Simulation summary

When ScInN2 (space group Cm) is calculated with LDA, the theoretical band gap E_g is 0.84 eV.
Measurements on YVO4 (I41/amd) find a refractive index of 1.97 (at 800 nm) and a size of the birefringence of 0.2268 (single crystal, at 589 nm, positive uniaxial). We ran PBEsol on YVO4 (space group I41/amd) and found that its average ε_∞ is 4.319, its directionally averaged long-wavelength refractive index is 2.078 and its birefringence (n_e − n_o) is 0.210.